DFT results

crystal; case; functional; remark; ¹⁷⁷Hf HFC principal value Aii (lowest in magnitude) [MHz]; ¹⁷⁷Hf A-tensor eigenvalue of intermediate magnitude [MHz]; ¹⁷⁷Hf HFC principal value Aii (greatest in magnitude) [MHz]
monoclinic hafnia; strontium atom occupying a hafnium lattice site paired with a tin atom occupying a hafnium lattice site (Sr_Hf–Sn_Hf), charge -1, spin 1/2, about C1 symmetry, nucleus: Hf with 7 O at 2.04 to 2.21 Å, 2.17 Å from the atom with the most spin; HSE06; "this charge is never the stable one; the isotropic part lacks core polarization"; -8.92; -9.33; -10.6